First-principles data

Q: What does r²SCAN+rVV10 give for Na2NiSe2 [C2/m]?
A: The cell volume per atom is 22.0 Å^3/atom.

Q: What does r2SCAN meta-GGA give for Tm2Ir3Al [R-3m]?
A: The cell volume per atom is 17.3 Å^3/atom.

Q: What does r²SCAN+U+rVV10 give for Cs2Fe2OCl6 [P-1]?
A: The cell volume per atom is 30.8 Å^3/atom.

Task: estimate the r²SCAN+rVV10 result for Sc2CF2 [P63mc].
Answer: cell volume per atom 12.6 Å^3/atom